Ca2CrNbO6 (space group C2/m) by MACE-MPA-0+D3(BJ) (machine-learned potential) → lowest optical phonon at the zone centre (negative if imaginary) 81.39 cm⁻¹